crystal; system; method; remark; Arrhenius activation energy of the surface reaction starting from the adsorbed state at 250 °C [eV]; log10 k_fwd (k_fwd in s⁻¹, adsorbed reactant) at 250 °C; log10 of the reaction probability at 250 °C
amorphous SiO₂ with 4.1 OH/nm²; "reaction O-[C5H13O2Si]* + Mo(NtBu)2(NMe2)2 → O-Mo(NtBu)2(NMe2)* + [C5H13O2Si]NMe2 (Mo(NtBu)2(NMe2)2 = bis(tert-butylimido)bis(dimethylamido)molybdenum) at a full inhibitor layer of trimethoxy(propyl)silane (bound by Si(nPr)(OMe)3 + H* → SiC5H13O2* + CH4O; 2.8 per nm²), 1.45 nm² cell, gas at 10 Pa"; transition-state theory on ωB97M-V//r2SCAN+rVV10; "not checked against measurements; from a constrained structure, not a true saddle; one patch of a glass that a learned potential made; the slab has a lower form; with estimated vibrations"; 4.53; -35.8; -47.4